At the OFR2 level, Hf4Bi7Sb in I-42m shows a formation energy referenced to the P4/nmm phases of HfSb2 and HfBi2 of -3.721 meV atom⁻¹.
According to r2SCAN, Hf4Bi3Sb5 in Fmm2 has a formation energy referenced to the P4/nmm phases of HfSb2 and HfBi2 of 3.686 meV atom⁻¹.